Computed values

CH₃NC(CH₃)NC* → CH₃CNCH₃* + CN* on Al/Ni-terminated NiAl(110)
functional: r2SCAN+rVV10//rev-vdW-DF2
remark: the same calculation in rev-vdW-DF2 missed its lab check
activation energy from the adsorbed reactant: 0.60 eV

SiHOCH(CH₂N(CH₃)₂)(CH₃)* → dmap* + SiH* on Ni-terminated δ-Ni₂Si(100) (b < a < c), dmap: 1-dimethylamino-2-propoxide
functional: optB88-vdW//rev-vdW-DF2
remark: the same calculation in rev-vdW-DF2 missed its lab check
activation energy from the adsorbed reactant: 1.03 eV